Bi3GaS6 (space group Cmc21); r2SCAN+rVV10; highest phonon frequency: 373 cm-1; highest longitudinal phonon frequency at gamma: 373 cm-1; mean phonon frequency: 167 cm-1; Debye temperature of the mean phonon frequency: 321 K; widest phonon gap: 15 cm-1; zero point energy: 31.1 meV/atom